Simulation summary

Crystal, Symmetry, Case, Theory, Remark, Result
CdGe2Cl6, P-3m1, -, rVV10, without LO-TO splitting, maximum zone-center phonon frequency (no LO-TO splitting) 254 cm-1
TiMo3N2, Imm2, -, GGA-PBEsol, -, longest Mo–neighbour distance in the first coordination sphere 2.116 Å
HfSiC2, P-4m2, -, r2SCAN+rVV10, -, VRH shear modulus G 47.45 GPa; VRH Young's modulus 130.9 GPa; single-crystal elastic constant C11 338.6 GPa; single-crystal elastic constant C12 63.26 GPa; single-crystal elastic constant C13 131.5 GPa; single-crystal elastic constant C33 301.8 GPa
PbSnO2, -, nanosheet, GGA-PBEsol, doubtful, CBM depth below vacuum 2.6 eV
TlCrOF3, P21, -, PBE+U, -, enthalpy of formation -2.3 eV atom⁻¹
ScAl4BN6, P3m1, under 1.5 GPa pressure, GGA-PBEsol, -, volume per atom 10 Å3/atom
Cd2SnZnO4, Pm, -, PBEsol+D3(BJ), doubtful: it includes the strain energy of another functional's geometry, enthalpy of formation -1.1 eV atom⁻¹
CdCrMnO4, C2/c, -, GGA-PBEsol, -, unit cell dimension a 8.255 Å; unit-cell edge length b 8.539 Å; c lattice constant 6.020 Å; theoretical density 5.888 g/cm3; mean nearest-neighbour (NN) spacing 1.962 Å; angle between the a and c axes of the conventional cell 131.1 degrees
HgMnTe2, P-4m2, -, HSE, not the ground state, magnetic moment per atom 1.2 Bohr magnetons per atom
RuCoTiSi6, I4mm, -, GGA-PBE, -, enthalpy of formation -0.3 eV atom⁻¹
molybdenum(IV) selenide, -, "nanosheet, isotropic in-plane strain of -1.5%", GGA-PBE, -, mean nearest-neighbour (NN) spacing 2.541 Å; height difference Δz between the highest and lowest atoms 3.768 Å; smallest first-neighbour distance of selenium 2.510 Å; longest Se–neighbour distance in the first coordination sphere 2.628 Å
ZrO2, Pca21, -, GGA-PBE, -, hole effective mass (harmonic mean over directions) 1.922 m₀